When a (10-10)-oriented surface of hexagonal Li2Ir (P6/mmm, No. 191) is calculated with DFT (PBE), the work function is 3.23 eV. When a (100)-oriented surface of cubic MgAuAs (F-43m, No. 216) is calculated with r2SCAN meta-GGA, the work function is 4.09 eV. We ran r2SCAN meta-GGA on a (100)-oriented surface of monoclinic Sr2Pd2In (C2/c, No. 15) and found that its work function is 2.71 eV. When a (010)-oriented surface of orthorhombic Ba2IrPt2 (Cmce, No. 64) is calculated with r2SCAN meta-GGA, the work function is 2.29 eV. When a (110)-oriented surface of orthorhombic NiPtSi (Pnma, No. 62) (NSP calculation) is calculated with r2SCAN meta-GGA, the work function is 5.00 eV. When a (112)-oriented surface of monoclinic NiS2 (C2/c, No. 15) (NSP calculation) is calculated with r2SCAN+rVV10, the work function is 5.22 eV. We ran r2SCAN+rVV10 on a (10-12)-oriented surface of hexagonal BaPtZn (P6_3/mmc, No. 194) and found that its work function is 2.89 eV. When the (201) surface of Th3Si2 (P4/mbm) is calculated with DFT (PBE), the work function is 3.34 eV. We ran DFT (PBE) on a (100)-oriented surface of L21 ThAu2In and found that its work function is 4.30 eV. We ran r2SCAN+rVV10 on a (110)-oriented surface of cubic LuPt (Pm-3m, No. 221) and found that its work function is 3.59 eV. We ran r2SCAN meta-GGA on a (10-2)-oriented surface of monoclinic Ba2PtAg (P2_1/m, No. 11) and found that its work function is 2.33 eV. We ran r2SCAN meta-GGA on a (0001)-oriented surface of trigonal Ta6CN2 (P-31m, No. 162) and found that its work function is 4.80 eV. When a (001)-oriented surface of tetragonal Ba3Rh4Pb4 (I4/mmm, No. 139) is calculated with DFT (PBE), the work function is 1.80 eV. We ran r2SCAN+rVV10 on a (110)-oriented surface of cubic Y2IrSn (Fm-3m, No. 225) and found that its work function is 3.29 eV. When a (11-1)-oriented surface of monoclinic LaThB2C2 (P2_1/m, No. 11) is calculated with r2SCAN meta-GGA, the work function is 2.58 eV. When a (112)-oriented surface of tetragonal LaCu2Si2 (I4/mmm, No. 139) is calculated with r2SCAN meta-GGA, the work function is 3.97 eV.